Simulation summary

lanthanum borate (space group Pnma), temperature: 150 / Boltzmann equation in the hybrid HSE06 / mean phonon thermal conductivity at 150 K from Boltzmann transport with the HSE06 hybrid functional 6.65 W/m-K / κL along the lowest-κ direction at 150 K (HSE06, BTE) 6.30 W/m-K / anisotropy factor κ_lat(max)/κ_lat(min) at T = 150 K from the BTE with the HSE06 hybrid functional 1.09 / average phonon linewidth-to-frequency ratio at 150 K from the Boltzmann transport equation with HSE06 1.37 % / wave-like tunneling fraction of κL at 150 K from the Boltzmann transport equation with HSE06 2.90 %